Formula	Symmetry	measured	Functional	Result
Y3Ga5HfO14	P321	-	r²SCAN + SOC	valence spin splitting 6 meV; conduction spin splitting 0.00 meV
Zr5Sb3N	P63/mcm	-	r2SCAN	states at the Fermi level 0.63 per eV per atom
Cs4K2BiP	P-6m2	-	r²SCAN+rVV10	nearest neighbours (K–Bi) 3.49 Å; nearest neighbours (K–P) 3.49 Å; nearest neighbours (Cs–Cs) 3.70 Å; nearest neighbours (Cs–P) 3.77 Å
Nb4FeRu5	C2/m	-	r2SCAN	states at the Fermi level per eV per atom of its element (Nb 4d) 0.37; states at the Fermi level per eV per atom of its element (Fe 3d) 0.59; states at the Fermi level per eV per atom of its element (Ru 4d) 0.42
MnNiCuGa	F-43m	-	r2SCAN	formation energy -0.20 eV/atom
LiRaCuF6	P312	-	r2SCAN	hole mass (in the ab plane) 10 m_e; hole mass (along c) 7.9 m_e
Ta2Nb3	C2/m	-	r2SCAN	nearest neighbours (Nb–Nb) 2.82 Å; nearest neighbours (Ta–Nb) 2.84 Å
CoNiCu	P4/nmm	-	r2SCAN	calculated band gap 0.00 eV
MnS2 (manganese disulfide)	Pmn21	MnS2 (hauerite, Pa-3): refractive index 2.69 (single crystal, at 671 nm, lithium light); MnS2 (hauerite, pyrite type, Pa-3): electronic permittivity 6.139 (infrared spectrum)	r²SCAN+rVV10 shifted to the HSE06 gap	refractive index at long wavelengths 3.68; electronic permittivity 13.5; refractive index at 589 nm 3.98; birefringence at long wavelengths 0.912; birefringence at 589 nm 0.866; onset of direct absorption at 1 per μm 1.29 eV
Y3PtZn3	Imm2	-	r2SCAN	elastic constant (C44) 33.0 GPa; elastic constant (C55) 17.0 GPa; elastic constant (C66) 41.3 GPa
oP10-iron tetraboride	-	-	r2SCAN	plasma frequency 2.91 eV; rms Fermi velocity 2.84 ×10⁵ m/s; resistivity times mean free path 19.3 ×10⁻¹⁶ Ω m²; lowest plasma frequency 2.38 eV; highest plasma frequency 3.25 eV; resistivity times mean free path along best axis 16.9 ×10⁻¹⁶ Ω m²
Cu4ZnIn	F-43m	-	r2SCAN	absorption of a small sphere in water (400 to 700 nm) 15 μm²/μm³; absorption of a small sphere in water (700 to 1350 nm) 4.0 μm²/μm³